Compound & System & Functional & Remark & Formation energy relative to NH$_{3}$(g) and H$_{2}$(g) [eV] \\
\hline
NH$_{2}$NH on EtCp-precovered Ru(0001) (1.9 EtCp/nm²) & 1.59 nm² cell & optB88-vdW//rev-vdW-DF2 & the same calculation in rev-vdW-DF2 missed its lab check on clean surfaces & 0.46 \\